{"formula": "Ag7TeSe3", "sg": "Cm", "xc": "r2SCAN", "field gradient Vzz (Te) [×10²¹ V/m²]": -20.7, "field gradient's asymmetry (Te)": 0.03}